Simulation summary

compound; symmetry; theory; bulk modulus [GPa]
calcium palladium platinum germanide (CaPdPtGe2); #119; DFT (PBEsol); 101
La2TeSeS; #10; PET-OMat-S+D3(BJ) (machine-learned potential); 28
Al6IrAgNi2Pt2; #107; HSE06 hybrid DFT; 179
Cs6Au2I3Br; C2; DFT (PBEsol); 10
intermetallic Ag3Cu2; #12; DFT (PBEsol); 134
silver lead selenide (Ag2Pb2Se3); #12; DFT (PBEsol); 31
cesium beryllium bromide (CsBeBr3); #12; PET-OMat-S (machine-learned potential); 7
iron ruthenium silicide (FeRu3Si4); #229; r2SCAN meta-GGA; 274